Simulation summary

According to rev-vdW-DF2//r²SCAN+rVV10, the reaction O-H* + (O)2Zr(NEtMe)2* → (O)3Zr(NEtMe)* + HNEtMe (later ligand exchange; following O-H* + Zr(NEtMe)4 → O-Zr(NEtMe)3* + HNEtMe and then O-H* + O-Zr(NEtMe)3* → (O)2Zr(NEtMe)2* + HNEtMe; the grafted Zr is bonded to four O of the surface) on hydroxylated monoclinic ZrO$_2$($\bar{1}$11), with 4.5 bridging OH per nm² (1.33 nm² cell) (remark: r2SCAN+rVV10 missed its lab check on barriers; may be largely strain; the path ends above the lowest product, and the step's own rise may be far lower) has an overall energy barrier including desorption (largest rise from any state to a subsequent one) of 1.59 eV. According to rev-vdW-DF2//r²SCAN+rVV10, the etch step *NiBr + *Br → NiBr2(g) (the Ni is an adatom, and takes Br from the terrace) on Ni(111) at a terrace loading of 1.2 Br/nm² (0.83 nm² cell) (remark: not checked against measurements; a higher saddle may lie on the way; the open-shell product is less sure) has an overall barrier including desorption (largest rise from any state to a later one) of 3.36 eV. According to BEEF-vdW on rescaled rev-vdW-DF2 geometries, inward diffusion of N at the Ru(10-11) surface (the most weakly bound atom of an adsorbed layer of 4.5 N atoms/nm² (3 per cell), with the others left on the surface, from its most stable site on the surface to that up to 2.15 Å deep) (remark: not checked against measurements) has an effective barrier for the overall process, ZPE not included of 1.73 eV. At the HSE06-D3(BJ)//r²SCAN+rVV10 level, the etch step (*F)(*O)2(*OH)GaF2 → the surface without it + GaF3(g) (GaF3 leaving; once the site has reacted with 3 HF) on clean (010) face of beta-Ga$_2$O$_3$ (1.37 nm² cell) (remark: not checked against measurements; it's only for a move to another site; other bonds change too; the saddle may be that of another motion; the surface is metastable, as it has a lower form) shows an overall energy barrier (largest increase from any state to a subsequent one, including desorption) of 3.68 eV. At the ωB97M-V//r²SCAN+rVV10 level, the ligand transfer F* + SiCl4 → Cl* + SiFCl3, which hands Cl to a top Al atom (originally bonded to 2 O and 2 F; already with 1 Cl in place of as many F) on fluorinated α-Al$_2$O$_3$(0001) with 10.2 F/nm² (1.37 nm² cell) (remark: r2SCAN+rVV10 missed its lab check on barriers; a lower path may exist; other bonds change too; the product has a lower form; the starting surface has a lower form) shows an overall barrier including desorption (largest rise from any state to a later one) of 2.48 eV. At the r²SCAN+rVV10 level, the etch step (*O)3SiF + HF(g) + H2O(g) → (*O)2SiF2 + *OH + H2O(g) (HF breaking the Si-O back bond, with H2O as the proton's relay; biaxially strained by -2%) on hydroxylated α-cristobalite SiO$_2$(101) (4.9 OH/nm², single silanols) (1.57 nm² cell) (remark: this method missed its lab check on barriers; a better way to the gas may need less) shows an overall energy barrier (largest increase from any state to a subsequent one, including desorption) of 1.56 eV. At the RPBE on rescaled rev-vdW-DF2 geometries level, migration of the F atom deeper into ScSi at its Sc-terminated (010) surface (axes c < a < b, the most weakly bound atom of an adsorbed layer of 10.3 F atoms/nm² (6 per cell), with the others left on the surface, from its most stable site up to 2.15 Å deep to that 2.15 to 4.3 Å deep) (remark: not checked against measurements; metastable, as a structure with another adatom moved lies lower; a whole plane shifted sideways, so it may depend on the slab's size; a lower minimum on the outer side makes the barrier from there higher; the saddle leads to a state with a displaced host atom; the saddle leads to a state with another adatom moved) shows an effective barrier for the overall process, ZPE not included of 1.11 eV. At the RPBE//r²SCAN+rVV10 level, the reaction O-H* + Ta(NMe2)5 → O-Ta(NMe2)4* + HNMe2 (first ligand exchange) on hydroxylated anatase TiO$_2$(001) with 4.7 terminal OH/nm² (1.28 nm² cell) (remark: r2SCAN+rVV10 missed its lab check on barriers; no saddle was found; the barrier from the intact adsorbed state is unknown) shows an overall energy barrier including desorption (largest rise from any state to a later one) of 0.43 eV. At the rev-vdW-DF2//r²SCAN+rVV10 level, the etch step *Mg + *OH + HCl(g) → *Mg-Cl + H2O(g) (HCl turning OH into H2O; once the site has reacted with 1 HCl) on bare MgO(100) slab (1.41 nm² cell) (remark: not checked against measurements; a higher saddle may lie on the way; includes a rearrangement after desorption) shows an overall energy barrier (largest increase from any state to a subsequent one, including desorption) of 1.26 eV. At the HSE06-D3(BJ)//r²SCAN+rVV10 level, the reaction O-H* + Zr(NMe2)4 → O-Zr(NMe2)3* + HNMe2 (first ligand exchange) on hydroxylated monoclinic HfO$_2$($\bar{1}$11) with 2.3 terminal OH, 2.3 bridging OH and 2.3 H$_2$O per nm² (1.31 nm² cell) (remark: r2SCAN+rVV10 missed its lab check on barriers; a barrierless path may exist; includes a rearrangement after desorption; other bonds change too) shows an overall energy barrier including desorption (largest rise from any state to a later one) of 0.03 eV. According to HSE06-D3(BJ)//r²SCAN+rVV10, the etch step *YF + *O + HF(g) + HF(g) → *YF-F + *O-H + HF(g) (HF splitting its H-F bond over YF and O, with a second HF as the proton's relay) on fluorinated bixbyite Y2O3(111), with 3.1 bridging F per nm² (at a site with one Y that starts bonded to O at 2.21, O at 2.27, O at 2.30, O at 2.32, O at 2.34 and F at 2.40 Å, 1.94 nm² cell) (remark: not checked against measurements; no saddle was found) has an overall energy barrier (largest increase from any state to a subsequent one, including desorption) of 0.73 eV. At the HSE06-D3(BJ)//r²SCAN+rVV10 level, the reaction O-Zr(NEtMe)3* + H2O → O-Zr(NEtMe)2(OH)* + HNEtMe (co-reactant's ligand exchange; following O-H* + Zr(NEtMe)4 → O-Zr(NEtMe)3* + HNEtMe; the grafted Zr is bonded to one O and one OH of the surface) on a-Ta$_2$O$_5$ surface, OH coverage 4.7 nm⁻² (1.27 nm² cell) (remark: r2SCAN+rVV10 missed its lab check on barriers; a barrierless path may exist; a higher saddle may lie on the way; a lower path may exist; one patch of a glass that a learned potential made; other bonds change too; the path ends above the lowest product, and the step's own rise may be far lower; the saddle covers only a later part of the step) shows an overall energy barrier including desorption (largest rise from any state to a later one) of 0.99 eV. At the rev-vdW-DF2//r²SCAN+rVV10 level, the reaction F* + SiMe3* → SiMe3F (ligand's removal by a reducing agent's fragment; following SiMe3F → SiMe3* + F*; the grafted Si is bonded to one Ir of the surface) on bare Ir(111) (1.02 nm² cell) (remark: not checked against measurements; a higher saddle may lie on the way; other bonds change too) shows an overall energy barrier including desorption (largest rise from any state to a later one) of 0.55 eV. At the RPBE//r²SCAN+rVV10 level, the reaction O-H* + Sn(iPr)(NMe2)3 → O-Sn(iPr)(NMe2)2* + HNMe2 (first ligand exchange) on hydroxylated bixbyite In2O3(111), with 3.4 bridging OH per nm² (1.78 nm² cell) (remark: r2SCAN+rVV10 missed its lab check on barriers; the path ends above the lowest product, and the step's own rise may be far lower) shows an overall energy barrier including desorption (largest rise from any state to a later one) of 0.74 eV. According to HSE06-D3(BJ)//r²SCAN+rVV10, the etch step *ZnF + *O + HF(g) + H2O(g) → *ZnF-F + *O-H + H2O(g), where F is shared with Zn and Zn (HF splitting its H-F bond over ZnF and O, with H2O as the proton's relay) on wurtzite ZnO(10$\bar{1}$0) fluorinated to 11.9 F nm⁻² (at a site with one Zn that starts bonded to O at 1.88, O at 1.93, O at 1.99 and F at 2.05 Å, 1.34 nm² cell) (remark: not checked against measurements; no saddle was found; the barrier from the intact adsorbed state is unknown; the surface is metastable, as it has a lower form) has an overall energy barrier (largest increase from any state to a subsequent one, including desorption) of 0.92 eV. At the r²SCAN+rVV10 on rescaled rev-vdW-DF2 geometries level, outward diffusion of N at the Al/Ir-terminated IrAl(110) surface (the most weakly bound atom of an adsorbed layer of 5.9 N atoms/nm² (3 per cell), with the others left on the surface, from its most stable site 2.15 to 4.3 Å deep to that up to 2.15 Å deep) (remark: not checked against measurements; the layer reconstructs the surface, and other reconstructions may be lower; a whole plane shifted sideways, so it may depend on the slab's size) shows an effective barrier for the overall process, ZPE not included of 1.06 eV.